Cs$_{2}$Cu$_{2}$Cl$_{2}$IBr [Amm2, #38]
functional: DFT-PBEsol
remark: doubtful
harmonic average of the effective mass of holes over crystal directions: 2.580 m0

La$_{3}$Zn$_{2}$Ga [P4/mmm, #123], -0.75% (100) biaxial strain
functional: DFT (r2SCAN)
remark: without LO-TO splitting
ω$_{max}$(Γ): 119 1/cm

Al$_{4}$BAs$_{5}$ [R3m, #160]
functional: GFN1-xTB (tight binding)
Hill-averaged shear modulus G$_{H}$: 26.45 GPa
Young's modulus E in the Hill approximation: 71.42 GPa
C$_{11}$: 116.4 GPa
C$_{12}$: 64.31 GPa
C$_{13}$: 51.13 GPa
C$_{33}$: 150.9 GPa

HfTi$_{2}$Fe$_{3}$Al$_{6}$ [Imm2, #44]
functional: hybrid DFT (HSE06)
atomic volume: 13.6 A^3/atom

W$_{2}$IrRu [P4/mmm, #123]
functional: BEEF-vdW
computed bandgap: 0.00 eV

YbHgSn [P63mc], +2% biaxial strain in the (0001) plane
functional: r²SCAN-L
atomic volume: 26.5 A^3/atom

MnAlPb [Pnma, #62]
functional: DFT-PBEsol
Debye temperature from elastic constants: 202.7 K

MgCd3HgSeTe4 [Cm]
functional: DFT-PBEsol
effective mass of electrons: 0.05 m0

TiMoN2 [P312]
functional: DFT-PBEsol
remark: without LO-TO splitting
ω$_{max}$(Γ): 623 1/cm

Ag$_{2}$Ga$_{3}$ [P$\bar{3}$m1, #164]
functional: MACE-MPA-0 (machine-learned potential)
remark: without LO-TO splitting
ω$_{max}$(Γ): 153 1/cm

Mg2CdZnSe3S [Cm]
functional: DFT-PBEsol
atomic volume: 24.7 A^3/atom

ordered Mo$_{0.25}$W$_{0.75}$O$_{3}$ [Pm, #6]
functional: hybrid DFT (HSE06)
atomic volume: 13.9 A^3/atom